Calculated properties

Crystal  Symmetry  System  Method  Result
IrWO5  P-1  -  r2SCAN+rVV10  density 9.76 g cm⁻³; energy relative to competing phases 112 meV per atom; cohesive energy Ec 5.96 eV per atom; density of states at the Fermi level 0.29 per eV per atom
monoclinic Cu₂FeF₆  P2₁/c  -  r2SCAN+U  energy relative to competing phases 22 meV per atom
monoclinic CoGeS₄  P2  -  r2SCAN+rVV10  density 3.83 g cm⁻³; energy relative to competing phases 74 meV per atom; cohesive energy Ec 3.94 eV per atom
tetragonal Hf₃Co₄Pd₂In₃  I4/mmm  double counting: fixed, bands: r2scan, kelvin: 600  r2SCAN+DMFT at 600 K with a fixed double counting  relative DMFT spectral weight of the magnetic ions at the poorer gap edge (taken as 0 for no gap or a gap set by a wide band) 0.00 %